{"compound": "SiHBr3* dissociation to SiBr3* + H* at the (110) surface of molybdenum", "method": "harmonic transition-state theory on r2SCAN+rVV10//rev-vdW-DF2", "remark": "the same calculation in rev-vdW-DF2 missed its lab check on barriers; it probably has a faster way to split; the saddle is mainly another motion than the bond's breaking; further bonds break past the saddle", "log10 of the forward rate constant in s⁻¹ at 200 °C": 9.6, "log10 of the forward rate constant in s⁻¹ at 300 °C": 10.0, "log10 of the forward rate constant in s⁻¹ at 400 °C": 10.3, "log₁₀(k_−1/s⁻¹), reverse step, per site with θ = 1 for each reacting adsorbate, T = 300 °C": -2.1, "log10 of the reactive sticking probability at 300 °C": 0.0}
{"compound": "elementary step cyclo[CH2CH2CH2CHCH2CH2CHCH]* → 1,5-COD* + H* over Ir(211)", "system": "cod: 1,5-cyclooctadiene", "method": "harmonic transition-state theory on r2SCAN+rVV10//rev-vdW-DF2", "remark": "the same calculation in rev-vdW-DF2 missed its lab check on barriers", "log10 of the forward rate constant in s⁻¹ at 200 °C": 11.6, "log10 of the forward rate constant in s⁻¹ at 300 °C": 11.8, "log10 of the forward rate constant in s⁻¹ at 400 °C": 12.0, "log₁₀(k_−1/s⁻¹), reverse step, per site with θ = 1 for each reacting adsorbate, T = 300 °C": 3.9}
{"compound": "surface reaction CH2C(CH2)CHO(ads) + O(ads) → CH2C(CH2)CO(ads) + OH(ads) on Ru(0001)", "method": "harmonic transition-state theory on rev-vdW-DF2", "remark": "this method missed its lab check on barriers", "log10(kf/s⁻¹) at 200 °C, per site at unit coverages": -1.9, "log10(kf/s⁻¹) at 300 °C, per site at unit coverages": 0.8, "log10(kf/s⁻¹) at 400 °C, per site at unit coverages": 2.7, "log₁₀(k_−1/s⁻¹), reverse step, per site with θ = 1 for each reacting adsorbate, T = 300 °C": 4.7}
{"compound": "decomposition of chemisorbed or physisorbed Al(CH3)Cl2 to surface-bound Al(CH3)Cl and Cl on Al/Co-terminated CoAl(110)", "method": "harmonic transition-state theory on RPBE//rev-vdW-DF2", "remark": "the saddle is mainly another motion than the bond's breaking", "log10 of the forward rate constant in s⁻¹ at 200 °C": 12.0, "log10 of the forward rate constant in s⁻¹ at 300 °C": 12.0, "log10 of the forward rate constant in s⁻¹ at 400 °C": 12.1, "log₁₀(k_−1/s⁻¹), reverse step, per site with θ = 1 for each reacting adsorbate, T = 300 °C": 9.2, "log10 of the reactive sticking probability at 300 °C": 0.0}
{"compound": "the reaction SiH3Br* → SiH3* + Br* on Si-terminated tetragonal WSi2(112)", "method": "harmonic transition-state theory on r2SCAN+rVV10//rev-vdW-DF2", "remark": "the same calculation in rev-vdW-DF2 missed its lab check on barriers", "log10 of the forward rate constant in s⁻¹ at 200 °C": 9.2, "log10 of the forward rate constant in s⁻¹ at 300 °C": 9.7, "log10 of the forward rate constant in s⁻¹ at 400 °C": 10.0, "log₁₀(k_−1/s⁻¹), reverse step, per site with θ = 1 for each reacting adsorbate, T = 300 °C": -3.1, "log10 of the reactive sticking probability at 300 °C": -2.3}
{"compound": "Mo(NH)I2* → Mo(NH)I* + I* on the Mo/N-terminated β-Mo2N(001) surface", "method": "harmonic transition-state theory on rev-vdW-DF2", "remark": "this method missed its lab check on barriers; the program warned about an electronic state", "log10 of the forward rate constant in s⁻¹ at 200 °C": 12.0, "log10 of the forward rate constant in s⁻¹ at 300 °C": 12.1, "log10 of the forward rate constant in s⁻¹ at 400 °C": 12.1, "log₁₀(k_−1/s⁻¹), reverse step, per site with θ = 1 for each reacting adsorbate, T = 300 °C": 6.8}
{"compound": "reaction Ru(C6H6)(chd)* → Ru(cyclo[CCHCHCHCHCH])(chd)* + H* on Ru/Si-terminated CsCl-type RuSi(110)", "system": "chd: 1,3-cyclohexadiene", "method": "harmonic transition-state theory on r2SCAN+rVV10//rev-vdW-DF2", "remark": "the same calculation in rev-vdW-DF2 missed its lab check on barriers; the barrier may be too low, as DFT didn't follow the whole path", "log10 of the forward rate constant in s⁻¹ at 200 °C": 8.0, "log10 of the forward rate constant in s⁻¹ at 300 °C": 8.7, "log10 of the forward rate constant in s⁻¹ at 400 °C": 9.3, "log₁₀(k_−1/s⁻¹), reverse step, per site with θ = 1 for each reacting adsorbate, T = 300 °C": -4.1, "log10 of the reactive sticking probability at 300 °C": -0.6}
{"compound": "the reaction chd* → cyclo[CH2CHCHCHCHCH]* + H* on Si-terminated Mo3Si(110)", "system": "chd: 1,3-cyclohexadiene", "method": "harmonic transition-state theory on RPBE//rev-vdW-DF2", "log10 of the forward rate constant in s⁻¹ at 200 °C": 4.8, "log10 of the forward rate constant in s⁻¹ at 300 °C": 6.2, "log10 of the forward rate constant in s⁻¹ at 400 °C": 7.2, "log₁₀(k_−1/s⁻¹), reverse step, per site with θ = 1 for each reacting adsorbate, T = 300 °C": 8.7, "log10 of the reactive sticking probability at 300 °C": -11.6}
{"compound": "ε-TaN(10-11) surface reaction Ta(CH3O)2N(ad) + H(ad) → Ta(CH3O)N(ad) + CH3OH(ad) (N termination)", "method": "harmonic transition-state theory on r2SCAN+rVV10//rev-vdW-DF2", "remark": "the same calculation in rev-vdW-DF2 missed its lab check on barriers; the saddle is only one stage's, and another may be higher; DFT didn't follow the whole path", "log10(kf/s⁻¹) at 200 °C, per site at unit coverages": -13.6, "log10(kf/s⁻¹) at 300 °C, per site at unit coverages": -8.8, "log10(kf/s⁻¹) at 400 °C, per site at unit coverages": -5.4, "log₁₀(k_−1/s⁻¹), reverse step, per site with θ = 1 for each reacting adsorbate, T = 300 °C": 8.8}
{"compound": "cleavage of hydrogen from surface-bound HCO, with CO and H both staying adsorbed, on C54-TiSi2(111) terminated by silicon", "method": "harmonic transition-state theory on r2SCAN+rVV10//rev-vdW-DF2", "remark": "the same calculation in rev-vdW-DF2 missed its lab check on barriers; no saddle was found on the path", "log10 of the forward rate constant in s⁻¹ at 200 °C": 7.0, "log10 of the forward rate constant in s⁻¹ at 300 °C": 8.3, "log10 of the forward rate constant in s⁻¹ at 400 °C": 9.3, "log₁₀(k_−1/s⁻¹), reverse step, per site with θ = 1 for each reacting adsorbate, T = 300 °C": 5.1}
{"compound": "CH2CCC(ads) → CH2C(ads) + C2(ads) on mixed-terminated (Ni/Si) NiSi(111)", "method": "harmonic transition-state theory on optB88-vdW//rev-vdW-DF2", "remark": "the same calculation in rev-vdW-DF2 missed its lab check on barriers; the surface itself rearranges; the barrier may be far too high, as the path may not begin at the reactant's lowest pose", "log10 of the forward rate constant in s⁻¹ at 200 °C": -6.1, "log10 of the forward rate constant in s⁻¹ at 300 °C": -2.6, "log10 of the forward rate constant in s⁻¹ at 400 °C": 0.0, "log₁₀(k_−1/s⁻¹), reverse step, per site with θ = 1 for each reacting adsorbate, T = 300 °C": 1.4}
{"compound": "reaction Al(N(CH3)2)2(CH3)* → Al(N(CH3)2)(CH3)* + N(CH3)2* on Al-terminated γ-TiAl(110)", "method": "harmonic transition-state theory on RPBE//rev-vdW-DF2", "log10 of the forward rate constant in s⁻¹ at 200 °C": 5.5, "log10 of the forward rate constant in s⁻¹ at 300 °C": 6.8, "log10 of the forward rate constant in s⁻¹ at 400 °C": 7.8, "log₁₀(k_−1/s⁻¹), reverse step, per site with θ = 1 for each reacting adsorbate, T = 300 °C": 5.3, "log10 of the reactive sticking probability at 300 °C": -3.8}
{"compound": "reaction Rh(EtCp)(chd)* + O* → Rh(chd)* + cyclo[C(CH2CH3)(O)CHCHCHCH]* on Rh(211)", "system": "chd: 1,3-cyclohexadiene", "method": "harmonic transition-state theory on optB88-vdW//rev-vdW-DF2", "remark": "the same calculation in rev-vdW-DF2 missed its lab check on barriers; a much lower path may exist; only an estimate, as no saddle converged", "log10(kf/s⁻¹) at 200 °C, per site at unit coverages": -12.8, "log10(kf/s⁻¹) at 300 °C, per site at unit coverages": -8.2, "log10(kf/s⁻¹) at 400 °C, per site at unit coverages": -4.9, "log₁₀(k_−1/s⁻¹), reverse step, per site with θ = 1 for each reacting adsorbate, T = 300 °C": -12.6}
{"compound": "reaction Ni(CH2CHCH2)(Cp)* + H* → Ni(CH2CHCH2)* + CpH* on Ni-terminated δ-Ni2Si(100) (axes b < a < c)", "method": "harmonic transition-state theory on optB88-vdW//rev-vdW-DF2", "remark": "the same calculation in rev-vdW-DF2 missed its lab check on barriers", "log10(kf/s⁻¹) at 200 °C, per site at unit coverages": 5.6, "log10(kf/s⁻¹) at 300 °C, per site at unit coverages": 6.9, "log10(kf/s⁻¹) at 400 °C, per site at unit coverages": 7.7, "log₁₀(k_−1/s⁻¹), reverse step, per site with θ = 1 for each reacting adsorbate, T = 300 °C": 3.4}
{"compound": "surface decomposition of Al(CH3)* to Al* + CH3* on the mixed Al/Sc termination of Al3Sc(111)", "method": "harmonic transition-state theory on RPBE//rev-vdW-DF2", "remark": "a stray imaginary mode, so a lower structure may lie near", "log10 of the forward rate constant in s⁻¹ at 200 °C": -0.9, "log10 of the forward rate constant in s⁻¹ at 300 °C": 1.6, "log10 of the forward rate constant in s⁻¹ at 400 °C": 3.3, "log₁₀(k_−1/s⁻¹), reverse step, per site with θ = 1 for each reacting adsorbate, T = 300 °C": 7.2}
{"compound": "decomposition of chemisorbed or physisorbed C2H6 to surface-bound C2H5 and H on Al/Ir-terminated IrAl(110)", "method": "harmonic transition-state theory on rev-vdW-DF2", "remark": "this method missed its lab check on barriers", "log10 of the forward rate constant in s⁻¹ at 200 °C": 5.9, "log10 of the forward rate constant in s⁻¹ at 300 °C": 6.8, "log10 of the forward rate constant in s⁻¹ at 400 °C": 7.5, "log₁₀(k_−1/s⁻¹), reverse step, per site with θ = 1 for each reacting adsorbate, T = 300 °C": 6.4, "log10 of the reactive sticking probability at 300 °C": -5.3}